## non-crystalline InGaZnO4 formed by cooling at 270 kelvin per picosecond, O atom (bonded to 2 In and 1 Ga; to 3 In and 1 Ga without the defect; 2.84 Å from the defect) at an O vacancy holding one H (charge +1; as H on metal; the missing O was bonded to 2 In and 2 Zn; nearest metals Zn at 1.7 Å, Zn at 2.0 Å, In at 2.1 Å, In at 3.0 Å and In at 3.5 Å)
LAK on r2SCAN geometries results
remark: such values missed their lab check; a learned potential made the glass
C_Q(¹⁷O): 4.21 MHz